First-principles data

crystal  case  method  remark  electron affinity [eV]
Mo4S6TeSe  2D slab, +1.5% biaxial strain in its plane  DFT-PBEsol  doubtful  4.60
Bi2SeTe2  2D slab  DFT-HSE06  doubtful  4.69
InGaS2  2D slab, -1% biaxial strain in its plane  HSEsol  doubtful  3.99
GaSe  sheet, -1% uniaxial strain along a shortest lattice vector  HSE06@PBE  -  3.62